Calculated properties

Q: What does r²SCAN give for an O atom (bonded to 1 In and 3 Zn; 2.59 Å from the defect) at an O vacancy holding one H (charge +1; as H on metal; the missing O was bonded to 1 In and 3 Zn; nearest metals Zn at 1.7 Å, In at 2.2 Å, Zn at 2.4 Å, Zn at 2.5 Å and In at 3.3 Å) in amorphous In-Zn-O with In:Zn = 1:1 (remark: such values missed their lab check; a learned potential made the glass)?
A: The quadrupole coupling C_Q of ¹⁷O is -3.55 MHz and the field-gradient asymmetry η is 0.24.

Task: estimate the LAK on r2SCAN geometries result for an O atom (bonded to 3 Ga; 3.25 Å from the defect) at an O vacancy holding one H (charge -1; as H on metal; the missing O was bonded to 2 Ga and 2 Zn; nearest metals Ga at 1.4 Å, Ga at 1.7 Å, Ga at 2.1 Å, Ga at 3.0 Å and Ga at 3.6 Å) in amorphous Ga-Zn-O with Ga:Zn = 5:1 (remark: such values missed their lab check; a learned potential made the glass; metals trap two of the electrons, and in HSE06 such forms are almost never as stable as charge +1; the sign means little, as η is near 1).
Answer: quadrupole coupling C_Q of ¹⁷O -4.03 MHz

Task: estimate the rev-vdW-DF2//r2SCAN+rVV10 result for the reaction O-SiPh(OMe)2* + H → O-SiPh(OMe)* + MeOH (ligand's removal by a hydrogen atom; following O-H* + SiPh(OMe)3 → O-SiPh(OMe)2* + MeOH; the grafted Si is bonded to one O of the surface) on silanol-terminated SiO₂(101) in the α-cristobalite structure, α_OH = 4.9 OH/nm² (single silanols only) (A = 1.63 nm² per surface cell) (remark: not checked against measurements).
Answer: reaction energy (from the separated reactants to the separated products) 0.80 eV

Task: estimate the ωB97M-V/SMD//B3LYP-D4 result for aqueous Si-Ge scission with HF as the etching species (SiH₂(GeH₃)-GeH₃ cluster for SiGe) (1 M etchant, 3 more waters treated explicitly, associative channel) (remark: this method missed its lab check).
Answer: electronic energy of the product complex relative to the separated reactants -79.8 kJ/mol

Q: What does r2SCAN on r2SCAN+rVV10 geometries give for a Pca2_1 HfO₂ (001) slab in vacuum (6 cation layers) (polar axis c, 1×2 cell, with 2 × (OH⁻ added on the positive face and H⁺ added on the negative face), doped with 1 La for Hf and 1 F for O per 52 Å² cell, dopants in the outermost cation layer at the polarization's positive face) (remark: not checked against measurements)?
A: The solution energy (taking up hexagonal La2O3 and HF and giving off monoclinic HfO2 and H2O) is -2.436 eV per La.

Q: What does r2SCAN+rVV10//rev-vdW-DF2 give for dissociation of adsorbed SiICH₂CHCH₂ into adsorbed SiCH₂CHCH₂ and an adsorbed I atom on Si-terminated IrSi(011) (axes b < a < c) (remark: not checked against measurements)?
A: The reaction energy (each species adsorbed separately) is 0.28 eV.

Task: estimate the r2SCAN-D4//ωB97X-D3(BJ) result for the gas-phase dissociative electron attachment e⁻ + THF → C4H7O⁻ (SMILES [CH]1CCCO1) + H (parent molecule: tetrahydrofuran) (remark: not checked against measurements).
Answer: thermochemical threshold energy at 0 K 4.01 eV

Task: estimate the ωB97X-D3(BJ) result for gaseous Zr(NMe2)⁻ (triplet, anion of: (dimethylamido)zirconium).
Answer: Hirshfeld charge on the Zr atom -0.58 e, Hirshfeld charge on the dimethylamido ligand -0.42 e, Hirshfeld spin population on the Zr atom 1.94 and Hirshfeld spin population on the dimethylamido ligand 0.06

Q: What does r2SCAN+rVV10 give for a Pca2_1 HfO₂ (101) slab in vacuum (8 cation layers) (P ∥ c, 1 HCl(ads) per face, 36 Å² cell) (remark: not checked against measurements; it may have no barrier to the lower form; only metastable)?
A: The mean bond length in cation layer 1 (counted from the polarization's positive face) is 2.120 Å, the mean bond length in cation layer 2 (counted from the polarization's positive face) is 2.113 Å, the mean bond length in cation layer 3 (counted from the polarization's positive face) is 2.125 Å, the mean bond length in cation layer 4 (counted from the polarization's positive face) is 2.118 Å, the mean bond length in cation layer 5 (counted from the polarization's positive face) is 2.118 Å and the mean bond length in cation layer 6 (counted from the polarization's positive face) is 2.121 Å.

Q: What does PBEsol ΔSCF on r2SCAN geometries give for interstitial H next to an Al-on-Ga substitution in indium gallium zinc oxide (P2/m, no. 10) (Ga and Zn ordered in rows, charge +1, atom: O with 1 H at 0.97 Å, 1 Al at 1.86 Å and 2 Zn at 2.11 to 2.12 Å, 1.0 Å from the defect) (remark: such values missed their lab check)?
A: The core-level O 1s binding-energy shift (relative to the same site in the perfect crystal) is 2.14 eV and the core-level O 1s binding-energy shift (relative to the mean over O's sites in the perfect crystal) is 2.24 eV.

Q: What does HSE06 on r2SCAN geometries give for a Zn atom (bonded to 5 O; 3.76 Å from the defect) at an O vacancy holding one H (charge -1; as H on metal; the missing O was bonded to 2 In and 2 Zn; nearest metals In at 1.3 Å, In at 1.7 Å, In at 2.8 Å, Zn at 3.8 Å and Ga at 3.8 Å) in amorphous multicomponent oxide with In, Ga and Zn cations in a mole ratio of 3:1:2 (remark: such values missed their lab check; a learned potential made the glass; metals trap two of the electrons, and in HSE06 such forms are almost never as stable as charge +1)?
A: The quadrupole coupling C_Q of ⁶⁷Zn is 9.5 MHz.

Q: What does LAK on r2SCAN geometries give for an H atom (neighbours Zn at 1.64 Å (which has 3 O), Zn at 1.65 Å (3 O); nearest O at 2.65 and 2.74 Å; H at 2.18 Å) at an O vacancy holding two H (charge 0; as two H on metals; the missing O was bonded to 1 In and 3 Zn; nearest metals Zn at 2.1 Å, Zn at 2.1 Å, Zn at 2.3 Å, In at 2.3 Å and Zn at 3.2 Å) in amorphous In-Zn oxide (In:Zn = 1:3) (remark: such values missed their lab check, which had only other elements; a learned potential made the glass)?
A: The quadrupole coupling C_Q of ²H is 0.076 MHz and the field-gradient asymmetry η is 0.35.

Q: What does LAK on r2SCAN geometries give for InGaZnO₄:Ge (R3m) at a doping concentration of 7.7×10²⁰ cm⁻³ (6.25% of Zn replaced) (ordered uncharged dopants in a crystal with separate gallium and zinc layers, r2SCAN-optimized lattice of the undoped material, spin-orbit effects ignored) (remark: not checked against measurements)?
A: The dopant scattering potential for electrons (rms matrix element times cell volume, between states 0.60 Å⁻¹ apart and 1.09 eV from the band edge) is 66 eV Å³.

Task: estimate the r²SCAN result for vacancy-compensated Ca-doped Pca2₁ ZrO₂, Ca on 3.12% of cation sites and vacancies on 1.56% of O sites ((111) epitaxial film, biaxial strain of +1%, alloy modelled by one Zr₃₁CaO₆₃ SQS, spatially uniform switching by oxygen transit through the metal planes, via Pbcm) (remark: not checked against measurements).
Answer: switching barrier 147.4 meV per formula unit, energy of the reversed state relative to the start, with the dopants left in place -0.6 meV per formula unit and spontaneous polarization (half the charge switched along c) 68.3 μC/cm²

Task: estimate the RPBE + defect scattering theory result for a Cu-on-Ni substitution in Ni₂Al₃ (P3̄m1, no. 164) (remark: not checked against measurements).
Answer: residual resistivity in the dilute limit (averaged over directions) 1.11 μΩ cm per at.%

Task: estimate the r2SCAN+rVV10 result for a Cu monomer on bare MgO(100) (remark: this method missed its lab check on barriers).
Answer: hopping diffusion barrier in the easiest direction 0.578 eV

Task: estimate the rev-vdW-DF2 result for the dissociation of adsorbed CH₂CHCCH into adsorbed CH₂CHCC and H on Mo(321) (remark: not checked against measurements).
Answer: reaction energy (each species adsorbed separately) -0.11 eV

Q: What does PBEsol ΔSCF on r2SCAN geometries give for a Pb-on-Si substitution in beta-trisilicon tetranitride (P6₃/m, no. 176) (charge -2, atom: N with 2 Si at 1.67 Å and 1 Pb at 2.23 Å, 2.0 Å from the defect) (remark: such values missed their lab check)?
A: The core-level N 1s binding-energy shift (relative to the same site in the perfect crystal) is -2.44 eV and the core-level N 1s binding-energy shift (relative to the mean over N's sites in the perfect crystal) is -2.35 eV.

Task: estimate the DFT-LDA result for rock-salt AlN co-doped with 8.33 at.% Ca and 8.33 at.% Hf (cation basis) (unstressed, disorder represented by a single Al₄₀Ca₄Hf₄N₄₈ quasirandom cell) (remark: the same calculation in r2SCAN+rVV10 missed its lab check).
Answer: energy relative to the wurtzite phase 167.1 meV per formula unit

Q: What does PBE0-D3(BJ) give for gaseous Mg(acac)2(NHMe2) (acac: acetylacetonato)?
A: The shortest Mg-O distance (centre to ligand) is 1.977 Å, the longest Mg-O distance (centre to ligand) is 2.022 Å, the Mg-N distance (centre to ligand) is 2.186 Å, the intrinsic atomic orbital charge on the central Mg is 1.64 e and the Bader charge on the central Mg is 1.76 e.

Q: What does scalar-relativistic r2SCAN give for an isolated system of one neutral beryllium atom and one neutral neon atom (lowest-lying state found, rV(r)/(Z_1Z_2) in atomic units) (remark: not checked against measurements)?
A: The screening function (0.25 Å apart) is 0.277, the screening function (0.3 Å apart) is 0.229, the screening function (0.35 Å apart) is 0.196, the screening function (0.4 Å apart) is 0.172, the screening function (0.45 Å apart) is 0.149 and the screening function (0.5 Å apart) is 0.126.

Task: estimate the HSE06//r2SCAN+rVV10 result for the removal of one surface atom as LaF3(g) on La₂O₃ (0001) facet (hexagonal phase, hydroxylated with OH, rearranged) after an areal HF uptake of 3.3 nm⁻² (surface area of 1.20 nm² per cell) (remark: not checked against measurements; a rebuilt layer, which a real surface needn't reach; an upper bound).
Answer: removal energy (at the easiest site found, with any ligands taken from the surface) 5.15 eV

Q: What does PBE0-D3(BJ)//ωB97X-D3(BJ) give for the gas-phase dissociative ionization e⁻ + GeMe2(OH)2 → GeMe(OH)2⁺ + CH3 + 2 e⁻ (remark: not checked against measurements)?
A: The thermochemical threshold energy at 0 K is 10.26 eV.

Q: What does ωB97M-V/SMD//B3LYP-D4 with no outer waters give for the aqueous conversion of [Ti(NH2O)(OH)3(H2O)] (roughly octahedral, singlet, ligand bound by 1 O on N and 1 amine N) to [Ti(NH2O)(OH)3] (trigonal bipyramidal, singlet, ligand bound by 1 O on N and 1 amine N) (balanced by liquid water; ligand, in any protonation state: hydroxylamine) (remark: not checked against measurements)?
A: The standard Gibbs energy change at 25 °C is -8.1 kJ/mol.